[SCAN+rVV10] YPdAl5 (P4/mmm), N_i^{0} defect, 28-atom cell, from the pure elements (remark: doubtful: it includes the strain energy of another functional's geometry): formation energy = -1.38 eV